Calculated properties

| Formula | Space group | Functional | Remark | Conduction-band effective mass [m_e] |
|---|---|---|---|---|
| FrTlIBr | P2/m | DFT-r2SCAN | - | 0.45 |
| Lu4N2TeSSe | Cm | r²SCAN+D3(BJ) | - | 0.54 |
| Cu2CdSiSeTe3 | Cm | DFT (LDA) | doubtful | 0.06 |
| Pb2Sn2Te2SSe | Cm | DFT-r2SCAN | - | 0.16 |
| Hg2Cd4S3Se3 | P3m1 | DFT-r2SCAN | - | 0.06 |
| Li2Sr2PAs | P-6m2 | HLE16 | - | 0.50 |
| barium titanium tin oxide (Ba3TiSn2O9) | P-3m1 | DFT-PBEsol | - | 0.35 |
| B2NP | Pmn21 | GFN1-xTB (tight binding) | doubtful | 1.65 |
| Li3TaSSe3 | R3m | DFT-HSE06 | doubtful | 1.24 |
| yttrium scandium indium nitride (YScInN3) | P3m1 | DFT-PBEsol | - | 0.47 |
| CsAsTe2 | R3m | DFT (LDA) | - | 0.12 |
| SrCdF4 | I41/a | PBEsol+D3 | - | 0.52 |
| sodium manganese tin selenide (Na2MnSnSe4) | I-4 | DFT-PBEsol | - | 0.56 |
| CdPbSSe | P3m1 | r²SCAN+rVV10 | - | 0.75 |
| copper cadmium oxide (Cu2CdO4) | I4_1/amd | DFT-PBEsol | - | 1.33 |
| MgCd5S3Se3 | P3m1 | DFT-HSE06 | - | 0.16 |
| CsTiO6Cl | P312 | DFT-r2SCAN | - | 0.86 |
| ZrGe2O6 | P-31m | DFT-PBEsol | doubtful | 0.82 |
| LaAgSeS | P3m1 | rMS-RPBEl | - | 0.44 |
| MgGeN2 | R3m | HLE17 | - | 0.16 |
| BaY2S2Se2 | Cccm | AM05 | - | 0.67 |
| potassium scandium thallium iodide (K2ScTlI6) | R3 | r²SCAN+D3(BJ)-ATM | - | 1.30 |
| In3AlAs3Sb | Pmm2 | DFT-r2SCAN | - | 0.03 |
| Cs2Au2ZrS3Se | P1 | optB88-vdW | - | 0.29 |
| La2SH4 | R-3m | DFT-r2SCAN | doubtful | 0.84 |
| indium gallium aluminum oxide (InGa2AlO6) | R-3 | mBJ | - | 0.36 |
| K2GaYO4 | P2/m | DFT-r2SCAN | - | 0.35 |
| SrGeF6 | R-3 | DFT-PBEsol | - | 0.67 |
| Au2CdSiSeS2Te | Cm | v2-sregTM | - | 0.59 |
| Na2SrGeCl6 | R3 | DFT-HSE06 | - | 1.59 |
| cadmium mercury zinc telluride (Cd5HgZn2Te8) | P3m1 | DFT-r2SCAN | - | 0.08 |
| zinc molybdenum oxide (Zn3MoO6) | R3 | OFR2 | - | 0.79 |